When LaCuS2 (Pnma) is calculated with r2SCAN shifted to the HSE06 gap, the calculated onset energy in excess of the band gap E_g is 0.16 eV, the direct absorption onset at α = 10 μm⁻¹ is 2.99 eV, the direct absorption coefficient at 589 nm is 0.00 per μm and the limiting efficiency of a 0.5-micrometre-thick solar cell based on the direct absorption spectrum is 7.1 %.

When Al3Pd4Si (R3, #146) is calculated with DFT-r2SCAN, the V_zz(Al) is -1.49 ×10²¹ V/m², the EFG asymmetry parameter η at the Al site is 0.34, the abs(C_Q) for Al is 5.27 MHz, the highest Al NQR frequency is 1.55 MHz, the V_zz(Si) is -2.48 ×10²¹ V/m² and the EFG asymmetry parameter η at the Si site is 0.00.

When Li3YBi2S6 (C2/m) is calculated with DFT-HSE06, the calculated band gap E_g is 2.61 eV.

We ran DFT-r2SCAN on Li3Pd3Zn2 (R3m) and found that its interband imaginary permittivity ε″ at 3 eV is 7.5 and its interband imaginary permittivity ε″ at 5 eV is 3.3.

We ran r2SCAN+rVV10 on Li2MgTe4Zr (P2/m, #10) and found that its effective mass of electrons along the crystallographic b axis is 0.14 m_e, its [101]-direction electron mass is 0.57 m_e and its [10−1]-direction electron mass is 4.8 m_e.

When Au4MgPd (C2/m, #12) is calculated with DFT-r2SCAN, the C44 is 37.0 GPa, the C55 is 29.1 GPa, the C66 is 36.3 GPa, the C15 is 13.2 GPa, the C25 is -13.4 GPa and the C35 is 1.0 GPa.

We ran DFT-r2SCAN on CuRh5V4 (P4/mmm, #123) and found that its formation enthalpy is -0.34 eV atom⁻¹.

We ran r2SCAN+rVV10 shifted to the HSE06 gap on AgCe2Cs3S6 (C2/m, #12) and found that its refractive index in the long-wavelength limit is 2.41, its high-frequency relative permittivity is 5.83, its RI at 589 nm is 3.16, its long-wavelength birefringence is 0.260, its refractive-index anisotropy at 589 nm is 1.162 and its direct absorption onset at α = 1 μm⁻¹ is 1.89 eV.